{"formula": "Rb3CePu3S8", "sg": "R-3m", "xc": "r2SCAN+rVV10", "mean Bader basin volume (Rb) [Å³]": 28.6, "mean Bader basin volume (Ce) [Å³]": 19.3, "mean Bader basin volume (Pu) [Å³]": 20.4, "mean Bader basin volume (S) [Å³]": 33.5}
{"formula": "BiFePtO₆", "sg": "P3̄1c, no. 163", "xc": "r2SCAN+U", "mean Bader basin volume (Bi) [Å³]": 14.1, "mean Bader basin volume (Fe) [Å³]": 7.2, "mean Bader basin volume (Pt) [Å³]": 12.0, "mean Bader basin volume (O) [Å³]": 12.0}
{"formula": "Y₆Fe₂Al", "sg": "Immm, no. 71", "xc": "r2SCAN", "mean Bader basin volume (Y) [Å³]": 22.1, "mean Bader basin volume (Fe) [Å³]": 28.7, "mean Bader basin volume (Al) [Å³]": 42.7}
{"formula": "MnAgAu₄Al₂", "sg": "R3̄m, no. 166", "xc": "r2SCAN", "mean Bader basin volume (Mn) [Å³]": 10.6, "mean Bader basin volume (Ag) [Å³]": 15.5, "mean Bader basin volume (Au) [Å³]": 22.4, "mean Bader basin volume (Al) [Å³]": 7.8}
{"formula": "ZnSnAsP", "sg": "I212121", "xc": "r2SCAN", "mean Bader basin volume (Zn) [Å³]": 15.5, "mean Bader basin volume (Sn) [Å³]": 23.4, "mean Bader basin volume (As) [Å³]": 29.2, "mean Bader basin volume (P) [Å³]": 27.5}
{"formula": "Y₂Au₃Zn₄Ga", "sg": "P4̄m2, no. 115", "xc": "r2SCAN", "mean Bader basin volume (Y) [Å³]": 16.3, "mean Bader basin volume (Au) [Å³]": 26.1, "mean Bader basin volume (Zn) [Å³]": 15.3, "mean Bader basin volume (Ga) [Å³]": 17.3}
{"formula": "SrAc2H4S2", "sg": "I4/mmm", "xc": "r2SCAN", "mean Bader basin volume (Sr) [Å³]": 19.2, "mean Bader basin volume (Ac) [Å³]": 23.8, "mean Bader basin volume (H) [Å³]": 12.3, "mean Bader basin volume (S) [Å³]": 28.4}
{"formula": "C13H14N6O3", "sg": "P-1", "xc": "r2SCAN+rVV10", "mean Bader basin volume (C) [Å³]": 9.3, "mean Bader basin volume (H) [Å³]": 6.8, "mean Bader basin volume (O) [Å³]": 16.0, "mean Bader basin volume (N) [Å³]": 13.8}
{"formula": "TaS₄", "sg": "C2/c, no. 15", "xc": "r2SCAN+rVV10", "mean Bader basin volume (Ta) [Å³]": 12.2, "mean Bader basin volume (S) [Å³]": 24.9}
{"formula": "Na₂TlCeSe₄", "sg": "P2/m, no. 10", "xc": "r2SCAN+rVV10", "mean Bader basin volume (Na) [Å³]": 9.6, "mean Bader basin volume (Tl) [Å³]": 22.7, "mean Bader basin volume (Ce) [Å³]": 20.3, "mean Bader basin volume (Se) [Å³]": 36.7}
{"formula": "SrNiAl₄Si₂", "sg": "P4/mmm, no. 123", "xc": "r2SCAN", "mean Bader basin volume (Sr) [Å³]": 17.6, "mean Bader basin volume (Ni) [Å³]": 30.8, "mean Bader basin volume (Al) [Å³]": 8.8, "mean Bader basin volume (Si) [Å³]": 28.9}
{"formula": "Cs₃Rh₂O₆", "sg": "R3̄, no. 148", "xc": "r2SCAN", "mean Bader basin volume (Cs) [Å³]": 34.3, "mean Bader basin volume (Rh) [Å³]": 11.1, "mean Bader basin volume (O) [Å³]": 14.9}
{"formula": "Tl₅Br₂F₃", "sg": "C2/m, no. 12", "xc": "r2SCAN+rVV10", "mean Bader basin volume (Tl) [Å³]": 28.5, "mean Bader basin volume (Br) [Å³]": 36.2, "mean Bader basin volume (F) [Å³]": 13.8}
{"formula": "C₉H₉F₃N₄O₄", "sg": "P1̄, no. 2", "xc": "r2SCAN+rVV10", "mean Bader basin volume (C) [Å³]": 6.5, "mean Bader basin volume (H) [Å³]": 4.8, "mean Bader basin volume (O) [Å³]": 17.4, "mean Bader basin volume (N) [Å³]": 12.1, "mean Bader basin volume (F) [Å³]": 14.8}
{"formula": "LaIn₅Al", "sg": "P4/mmm, no. 123", "xc": "r2SCAN", "mean Bader basin volume (La) [Å³]": 23.7, "mean Bader basin volume (In) [Å³]": 28.8, "mean Bader basin volume (Al) [Å³]": 16.4}
{"formula": "YFeCoP₂", "sg": "I4̄m2, no. 119", "xc": "r2SCAN", "mean Bader basin volume (Y) [Å³]": 13.8, "mean Bader basin volume (Fe) [Å³]": 11.1, "mean Bader basin volume (Co) [Å³]": 11.5, "mean Bader basin volume (P) [Å³]": 16.6}
{"formula": "CaPd3In2", "sg": "P63/mmc", "xc": "r2SCAN", "mean Bader basin volume (Ca) [Å³]": 13.2, "mean Bader basin volume (Pd) [Å³]": 21.5, "mean Bader basin volume (In) [Å³]": 19.3}
{"formula": "BiCoS", "sg": "P2₁3, no. 198", "xc": "r2SCAN", "mean Bader basin volume (Bi) [Å³]": 22.1, "mean Bader basin volume (Co) [Å³]": 11.8, "mean Bader basin volume (S) [Å³]": 19.0}
{"formula": "Sc₂Zn₃In", "sg": "Fmmm, no. 69", "xc": "r2SCAN", "mean Bader basin volume (Sc) [Å³]": 12.5, "mean Bader basin volume (Zn) [Å³]": 19.9, "mean Bader basin volume (In) [Å³]": 26.3}
{"formula": "Hf₂Au₃", "sg": "P4/nmm, no. 129", "xc": "r2SCAN", "mean Bader basin volume (Hf) [Å³]": 14.8, "mean Bader basin volume (Au) [Å³]": 21.3}
{"formula": "C₂₄H₃₈N₆O₄P₂PdS₄", "sg": "P1̄, no. 2", "xc": "r2SCAN+rVV10", "mean Bader basin volume (N) [Å³]": 15.6, "mean Bader basin volume (H) [Å³]": 6.6, "mean Bader basin volume (Pd) [Å³]": 19.5, "mean Bader basin volume (C) [Å³]": 9.2, "mean Bader basin volume (P) [Å³]": 4.6, "mean Bader basin volume (O) [Å³]": 14.1}
{"formula": "C₅H₉N₃", "sg": "P2₁2₁2₁, no. 19", "xc": "r2SCAN+rVV10", "mean Bader basin volume (C) [Å³]": 8.8, "mean Bader basin volume (H) [Å³]": 5.4, "mean Bader basin volume (N) [Å³]": 14.1}
{"formula": "chalcopyrite ZnGeN₂", "xc": "r2SCAN", "mean Bader basin volume (Zn) [Å³]": 10.5, "mean Bader basin volume (Ge) [Å³]": 8.6, "mean Bader basin volume (N) [Å³]": 13.1}
{"formula": "ScMnCu₄Ga₂", "sg": "P4/mmm, no. 123", "xc": "r2SCAN", "mean Bader basin volume (Sc) [Å³]": 10.3, "mean Bader basin volume (Mn) [Å³]": 11.6, "mean Bader basin volume (Cu) [Å³]": 14.3, "mean Bader basin volume (Ga) [Å³]": 15.4}